Computed values

We ran PBE+D3(BJ) on ScB7N8 in Pmm2 and found that its volume per atom is 9.7 A^3/atom.
We ran PBE+U on MgGd$_{3}$AlS$_{7}$ in P6$_{3}$ and found that its volume per atom is 21.6 A^3/atom.